Calculated properties

MoWSi₄ (001) surface (I4₁/amd), 7.8 Å film | r2SCAN (remark: doubtful: it includes the strain energy of another functional's geometry) | surface energy: 2.53 J/m2
zinc blende GaP (110) surface, 15.4 Å film | r2SCAN (remark: doubtful: it includes the strain energy of another functional's geometry) | surface energy: 0.91 J/m2; vs measured: surface energy = 1.9 J/m² (zinc-blende, (110) face)
alpha-PbO2-type GeO₂ (001) surface, 9.7 Å film | PBE (remark: doubtful) | surface energy: 0.97 J/m2
NbWMo (Fmm2), (100) surface, 6.3 Å film | MACE-MPA-0 (machine-learned potential) | surface energy: 3.18 J/m2
Sc₃Y₂N₅ (110) surface (I4/mmm), 9.3 Å film | PW91 (remark: doubtful: it includes the strain energy of another functional's geometry) | surface energy: 0.98 J/m2
W₂GeSi₃ (010) surface (Amm2), 6.9 Å film | PET-MAD-S 1.6 (machine-learned potential) | surface energy: 2.04 J/m2
PtHfGe₂ (100) surface (Pmn2₁), 7.6 Å film | r2SCAN+rVV10+SOC (remark: doubtful: it includes the strain energy of another functional's geometry) | surface energy: 1.74 J/m2
cubic Na₃PS₄ (001) surface, 10.4 Å film | PET-OMat-S+D3(BJ) (machine-learned potential) | surface energy: 0.49 J/m2
MoSi2-type AlAu₂ (001) surface (I4/mmm), 8.7 Å film | PBE (remark: doubtful: it includes the strain energy of another functional's geometry) | surface energy: 1.06 J/m2
CdPbTe₂ (11-20) surface (R-3m), 9.0 Å film | PBE | surface energy: 0.14 J/m2
Ge₂STe (010) surface (Cm), 4.0 Å film | PBEsol | surface energy: 0.26 J/m2
AlGaSc₂N₄ (11-20) surface (P3m1), 8.3 Å film | PBEsol | surface energy: 1.54 J/m2
MgSiAs₂ (010) surface (Pna2₁), 8.4 Å film | PBE | surface energy: 0.50 J/m2
beta-TaNO (P21/c), (001) surface, 5.2 Å film | PBEsol (remark: doubtful: it includes the strain energy of another functional's geometry) | surface energy: 1.69 J/m2
AlInN₂ (010) surface (Pmc2₁), 5.8 Å film | MACE-MPA-0 (machine-learned potential) | surface energy: 1.38 J/m2
In₅NP₃As (010) surface (Imm2), 8.2 Å film | r2SCAN+D3(BJ) | surface energy: 0.82 J/m2
Zn₂CdMgO₄ (010) surface (Amm2), 12.0 Å film | revTPSS (remark: doubtful: it includes the strain energy of another functional's geometry) | surface energy: 2.32 J/m2
γ-CuBr (110) surface, 10.1 Å film | MACE-MPA-0 (machine-learned potential) | surface energy: 0.05 J/m2
Sb4Se3Te3 (P-1), (110) surface, 7.0 Å film | PBE (remark: doubtful: it includes the strain energy of another functional's geometry) | surface energy: 0.15 J/m2
orthorhombic ZnGeN₂ (010) surface (Pna2₁), 9.6 Å film | PBEsol+D3 (remark: doubtful: it includes the strain energy of another functional's geometry) | surface energy: 2.27 J/m2
ScInNP (11-20) surface (R3m), 5.6 Å film | PBEsol | surface energy: 0.80 J/m2
alpha′-InAg₃ (111) surface, 9.8 Å film | r2SCAN+SOC (remark: doubtful: it includes the strain energy of another functional's geometry) | surface energy: 0.74 J/m2
SnSTe (001) surface (F-43m), 16.9 Å film | PBE | surface energy: 0.15 J/m2
cementite-type Pd₃P (010) surface, 3.7 Å film | PBEsol | surface energy: 1.60 J/m2